Simulation summary

Al-doped polar orthorhombic ZrO$_2$ (Pca2₁) with Al on 6.25% of cation sites and charge-compensating vacancies on 1.56% of O sites, film orientation (111), biaxial strain +1%, one Zr$_{30}$Al$_2$O$_{63}$ SQS, switching path: uniform, via Pbcm, oxygen through the cation planes | DFT (r2SCAN) (remark: the same calculation in r2SCAN+rVV10 missed its lab check; real films switch at far lower fields) | intrinsic coercive field from max. dE/dP along the path, forward switching 16.4 MV/cm | homogeneous-switching coercive field from the path's steepest slope, backward 14.3 MV/cm
free pair of neutral scandium and tungsten atoms, spin-polarized (unrestricted), lowest state found | scalar-relativistic r²SCAN | ⟨S²⟩ at 0.7 Å 0.75 | ⟨S²⟩ at 0.8 Å 0.76 | ⟨S²⟩ at 0.9 Å 0.75 | ⟨S²⟩ at 1 Å 0.75 | ⟨S²⟩ at 1.1 Å 0.76 | ⟨S²⟩ at 1.2 Å 0.75
amorphous InGaZnO$_4$ bearing 6.9 OH groups per square nanometer, Ta atom (in C10H31N5Ta; bonded to 5 N, and to O of the surface) of reacted Ta(NMe2)5 (turned into C10H31N5Ta (with H from the slab, on Ga and O)), at a coverage of 0.86/nm² | r²SCAN ΔSCF on r²SCAN+rVV10 geometries (remark: its lab check passed, but had no case like this; one small patch, and a learned potential made the glass; the surface is metastable, as it has a lower form; its calibration, in a metal, may not carry over; other products may be lower; less sure for a transition metal in a compound) | BE(Ta 4f7/2) relative to E$_{vac}$ of the surface prior to adsorption (single-line experimental calibration) 30.04 eV
bare W(110), reaction Si(nPr)Cl3 → SiC3H7* + Cl* + Cl* + Cl* (Si(nPr)Cl3 = trichloro(propyl)silane), 1.13 nm² cell, gas at 10 Pa | transition-state theory on r²SCAN+rVV10 (remark: this method missed its lab check on sticking probabilities; a higher saddle may lie on the way; an approximate top, which may be no true saddle; with estimated vibrations) | Arrhenius activation energy at 250 °C, relative to the adsorbed state 0.17 eV | lg(A/s⁻¹) for the forward reaction of the adsorbed reactant, T = 250 °C 12.2 | log k (base 10, k in s⁻¹) for the surface reaction from the adsorbed state at 250 °C 10.5 | log10 of the back-reaction rate constant in s⁻¹ at 250 °C -34.7 | log10 of the reactive sticking probability at 250 °C 0.0
gas-phase dissociative electron attachment e⁻ + In(vinyl)2 → In(vinyl) + C2H3⁻ | CCSD(T)//ωB97X-D3(BJ) (remark: not checked against measurements) | E$_{th}$ (thermochemical, 0 K) 0.68 eV
gallium(III) arsenide, V$_{\mathrm{Ga}}$ center, charge 0, spin 3/2, about C3v symmetry, nucleus: Ga with 4 As at 2.45 to 2.46 Å, 6.19 Å from the atom with the most spin, mean of 3 alike | DD-PBE0 on HSE06 geometries | integrated spin magnetization in the atom's Voronoi volume 0.011 electrons
zinc-blende SiGe (space group F-43m), P on Ge's site next to a vacancy of Si, an ordered alloy, charge -1, spin 1, about C3v symmetry, nucleus: Si with 4 Ge at 2.40 Å, 6.17 Å from the atom with the most spin, mean of 3 alike | hybrid DFT (HSE06) (remark: the ground state is unsure; the isotropic part lacks core polarization) | ²⁹Si HFC A$_{xx}$ (principal value of smallest magnitude) -3.76 MHz | ²⁹Si principal hyperfine coupling constant (intermediate in magnitude) -3.96 MHz | ²⁹Si A-tensor eigenvalue of greatest magnitude -5.86 MHz
ZrO$_2$ (Pca2₁), (001) film, ε$_{xx}$ = ε$_{yy}$ = -3% | r²SCAN+rVV10 (remark: not checked against measurements) | unit-cell parameter a 5.113 Å | b lattice parameter 4.909 Å | cell length c 5.190 Å